{"compound": "Ba3Fe3TaSi2O14", "space_group": "P321", "method": "r2SCAN meta-GGA", "volume per atom [A^3/atom]": 14.5}
{"compound": "AlMoO3", "space_group": "P21/m", "method": "r2SCAN meta-GGA", "volume per atom [A^3/atom]": 11.1}
{"compound": "PbNi2InO6", "space_group": "R3", "method": "r2SCAN meta-GGA", "volume per atom [A^3/atom]": 11.1}
{"compound": "CaCu4P2", "space_group": "P21/c", "method": "r2SCAN meta-GGA", "volume per atom [A^3/atom]": 14.8}
{"compound": "DyTl7", "space_group": "Fm-3m", "method": "r2SCAN meta-GGA", "volume per atom [A^3/atom]": 28.1}
{"compound": "Na2Sn4O9", "space_group": "P-3c1", "method": "r2SCAN+rVV10", "volume per atom [A^3/atom]": 12.2}
{"compound": "Ba3Sn2", "space_group": "P4/mbm", "method": "r2SCAN+rVV10", "volume per atom [A^3/atom]": 42.2}
{"compound": "VMnCoGa", "space_group": "P-43m", "method": "r2SCAN meta-GGA", "volume per atom [A^3/atom]": 12.3}
{"compound": "Ba3AgCd2In", "space_group": "Cmcm", "method": "r2SCAN meta-GGA", "volume per atom [A^3/atom]": 35.2}
{"compound": "Ca3Sn2N2", "space_group": "P21/m", "method": "HSE06 hybrid DFT", "volume per atom [A^3/atom]": 21.5}
{"compound": "Mg2CdZnO4", "space_group": "Pmn21", "method": "r2SCAN meta-GGA", "volume per atom [A^3/atom]": 12.8}
{"compound": "ZrNbO4", "space_group": "C2/m", "method": "r2SCANh", "volume per atom [A^3/atom]": 13.9}
{"compound": "ZrCuSiAs-type LaMnAsO", "method": "r2SCAN meta-GGA", "volume per atom [A^3/atom]": 19.2}
{"compound": "Y4MgAg3", "space_group": "Pmmm", "method": "r2SCAN meta-GGA", "volume per atom [A^3/atom]": 24.6}
{"compound": "CsNa6Hg4", "space_group": "P-6m2", "method": "r2SCAN meta-GGA", "volume per atom [A^3/atom]": 31.8}
{"compound": "Pt2Zn3Sn2", "space_group": "P63/mmc", "method": "r2SCAN+rVV10", "volume per atom [A^3/atom]": 17.9}